Calculated properties

Mo2SnC (R3m) | r2SCAN+rVV10 (remark: doubtful: it includes the strain energy of another functional's geometry) | energy of formation: 0.02 eV per atom
SrIr₂SiGe (I4mm) | LDA (remark: doubtful: it includes the strain energy of another functional's geometry) | energy of formation: -0.81 eV per atom
La₂Fe₂Al₂C (C2/m) | MS0 (remark: doubtful: it includes the strain energy of another functional's geometry) | energy of formation: -0.20 eV per atom
YZnIn (P6₃/mmc) | r²SCAN | energy of formation: -0.56 eV per atom
GaAlBP₃ (Imm2) | MACE-MPA-0 (machine-learned potential) | energy of formation: -0.27 eV per atom
ordered PbS₀.₅Se₀.₅ (Pmn2₁) | revTPSS (remark: doubtful: it includes the strain energy of another functional's geometry) | energy of formation: -0.54 eV per atom
Y₃In₄Al₂ (C2/m) | PET-OMat-S (machine-learned potential) | energy of formation: -0.45 eV per atom
FePt₅ (C2/m) | GGA-PBEsol (remark: doubtful: the run may have ended in a false, metastable or unconverged electronic or spin state) | energy of formation: 0.05 eV per atom
ordered Hf₀.₈Zr₀.₂SSe (P3m1) | r2SCAN+D3(BJ) | energy of formation: -1.72 eV per atom
TaMo₂W₃Al₂ (C2) | optB88-vdW | energy of formation: -0.14 eV per atom
Ti2Ru (P-3m1) | GGA-PBEsol | energy of formation: -0.47 eV per atom
BaAl₂SnO₆ (P4/mmm) | MS-PBEl | energy of formation: -2.18 eV per atom
Ca₃Ga₂O₆ (R3̄c) | HSE | energy of formation: -2.37 eV per atom
Ti2NbAl5 (I4/mmm) | optB88-vdW (remark: doubtful: it includes the strain energy of another functional's geometry) | energy of formation: -0.39 eV per atom
Nb3Ru5Co4 (Pmmm) | MACE-MPA-0 (machine-learned potential) | energy of formation: -0.11 eV per atom
Pb₂ZnSnTe₄ (R3m) | PET-OMAD-S (machine-learned potential) | energy of formation: -0.29 eV per atom
ReSn₃S₆Se₂ (Pm) | LDA (remark: doubtful: it includes the strain energy of another functional's geometry) | energy of formation: -0.51 eV per atom
ordered RbK₀.₅Na₀.₅CuAs (Pm) | TPSS (remark: doubtful: it includes the strain energy of another functional's geometry) | energy of formation: -0.27 eV per atom
Co₂Ni₃Al₄ (Pmmm) | r²SCAN (remark: doubtful: it includes the strain energy of another functional's geometry) | energy of formation: -0.14 eV per atom
In₄GaP₄Bi (R3m) | r²SCAN | energy of formation: -0.29 eV per atom
ordered Hg₀.₅Mg₀.₂₅Zn₀.₂₅Se (Ama2) | PET-MAD-S 1.6 (machine-learned potential) | energy of formation: -0.70 eV per atom
CsGeBi (P6₃mc) | HSE (remark: doubtful: it includes the strain energy of another functional's geometry) | energy of formation: -0.18 eV per atom
Zr2MoGe2Si4 (C222) | LDA (remark: doubtful: it includes the strain energy of another functional's geometry) | energy of formation: -0.54 eV per atom
BaNiCu2 (R-3m) | r2SCAN+rVV10 | energy of formation: 0.03 eV per atom
CaIrP (Pmc2₁) | r²SCAN | energy of formation: -1.07 eV per atom
ZrSeTe (P1̄) | r2SCAN+D3(BJ) (remark: doubtful: it includes the strain energy of another functional's geometry) | energy of formation: -1.32 eV per atom
ordered MoNiGe₁.₅Si₀.₅ (Pm) | r²SCAN | energy of formation: -0.10 eV per atom
TiSiC₂ (P4̄m2) | HSE | energy of formation: -0.13 eV per atom
C8H7BrO2Ru (P-1) | HSE06+D3(BJ) (remark: doubtful: it includes the strain energy of another functional's geometry) | energy of formation: -0.27 eV per atom
Sc4ZrCd5 (P4/mmm) | GGA-PBEsol | energy of formation: -0.28 eV per atom
Hf2Fe2Zn (Immm) | SevenNet-l3i5 (machine-learned potential) | energy of formation: -0.34 eV per atom
Ta5Nb4 (Fmmm) | GGA-PBEsol | energy of formation: 0.00 eV per atom